DFT results

hybrid DFT (HSE06) run on C on O's site near the interface of amorphous Al2O3 on β-Ga2O3(-201), β-Ga2O3, 0.8 Å from interface 1 (remark: one site in one model; a metastable level; the defect moves or rebonds away from this site; includes a wider rearrangement of the stack; this method missed its lab check) finished: (+6/+5) charge transition level above the VBM of β-Ga2O3 = 3.29 eV